Computed values

clean Ir(111) surface, Cl atom (bonded to 3 Ir of the surface) of reacted SnCl4 (split into Cl3Sn (on Ir) and Cl (on Ir)), surface coverage 0.98 nm⁻² by r2SCAN ΔSCF on r2SCAN+rVV10 geometries (remark: its lab check passed, but had no case like this; other products may be lower) => Cl 2p3/2 binding energy (referenced to the Fermi level, calibrated to one measured line) 198.72 eV